DFT results

We ran vdW-DF-cx on C incorporated on the N sublattice (C_N) (site 2 of 4) in SnSi2N4 (Cc) (1 in 16) (remark: doubtful: it includes the strain energy of another functional's geometry) and found that its ΔE_sub is 3.12 eV.
We ran DFT-PBEsol on Au incorporated on the Ag sublattice (Au_Ag) in Ag3Pt (Pm-3m) (1 in 24) and found that its ΔE_sub is -0.11 eV.
We ran DFT-r2SCAN on the (100) surface of PdSr3Ba2 (Immm) (4.4 Å film) and found that its WF is 2.48 eV.
We ran DFT-HSE06 on RhTiSc (P4/nmm) and found that its density of states within about 0.4 eV of the Fermi energy is 0.509 states/eV per atom.